DFT results

amorphous In-Ga-Zn oxide (In:Ga:Zn = 1:1:4), O atom (bonded to 1 In, 1 Ga and 2 Zn at 1.88 to 2.24 Å), defect-free, quenched sample 5 | HSE06 on r2SCAN geometries (remark: such values missed their lab check; a learned potential made the glass) | ¹⁷O quadrupolar coupling constant C_Q: 3.05 MHz